DFT results

Within a mean-field microkinetic model on r2SCAN+rVV10//rev-vdW-DF2 (worse than guessing on published processes), iridium thermal ALD on the Ir(111) surface by alternating Ir(acac)(CO)<sub>2</sub> and CH<sub>3</sub>CH<sub>2</sub>OH pulses (doses: 10 Pa for 2 s then 100 Pa for 10 s, with 5 s purges, acac: acetylacetonate) (remark: this model missed its lab check; the model has no sink for the precursor's carbon, so any that stays limits growth; unlimited, CVD-like growth from an endless supply of gas, with solid C favoured) is found to have a net Ir gain per ALD cycle at a substrate temperature of 400 °C of 7.6 atoms/nm².
thermal ALD of IrSi on Si-terminated IrSi(011) (axes b < a < c) from Ir(acac)3, then SiH2Cl2 (doses: 10 Pa for 2 s then 100 Pa for 10 s, with 5 s purges, acac: acetylacetonate) was studied in a mean-field microkinetic model on rev-vdW-DF2 (worse than guessing on published processes) (remark: this model missed its lab check; growth from the precursor alone may be false; the model has no sink for the precursor's carbon, so any that stays limits growth; some by-products' volatility is assumed; by-products leave only because the model's crowding weakens their binding; unlimited, CVD-like growth from an endless supply of gas, off the film's composition, with solid SiO2 favoured), where its net Ir gain per ALD cycle at a substrate temperature of 400 °C equals 61 atoms/nm² and its net Si gain per ALD cycle at a substrate temperature of 400 °C equals 16 atoms/nm².